Computed values

HSE predicts that Pt on the Ga site in alpha-GaN (charge +2, spin 1/2, about Cs symmetry, nucleus: Pt with 4 N at 1.96 to 1.98 Å, part of the defect and with the most spin) (remark: transition-metal guests' couplings missed their lab check; much of the isotropic part may be the PAW potential's error; the orbital term is left out, and may be large) has a platinum-195 hyperfine interaction principal value of least magnitude of -454 MHz, a ¹⁹⁵Pt hyperfine A-tensor eigenvalue of intermediate magnitude of -1017 MHz, a principal component of A(¹⁹⁵Pt) with the largest absolute value of -1519 MHz and a core-polarization contribution to the isotropic ¹⁹⁵Pt hyperfine coupling of -688 MHz.